First-principles data

Q: What does DFT (PBEsol) give for AlAsGaN [Pmn21, no. 31]?
A: The density of states within about 0.2 eV of the Fermi level is 0.078 states/eV per atom.

Q: What does DFT (PBEsol) give for AgMg2Ni [P4/mmm, no. 123]?
A: The density of states within about 0.2 eV of the Fermi level is 0.458 states/eV per atom, the mean Fermi velocity is 6.355 10⁵ m/s, the shear modulus (Hill average) is 33.63 GPa, the Young's modulus (Hill average) is 88.87 GPa, the elastic constant C11 is 108.8 GPa and the elastic constant C12 is 67.99 GPa.

Task: estimate the DFT-LDA result for a (1 1 0)-oriented Cr2N2TiW surface [P4mm, no. 99] (4.1 Å thick film).
Answer: density of states within about 0.2 eV of the Fermi level 0.740 states/eV per atom

Q: What does v2-sregTM give for a (1 0 0)-oriented Hf2Si4Ta3 surface [P21/c, no. 14] (12.8 Å thick film) (remark: doubtful: the average over energy may be far from the value at the Fermi level itself, and can even change the other way)?
A: The density of states within about 0.2 eV of the Fermi level is 0.393 states/eV per atom.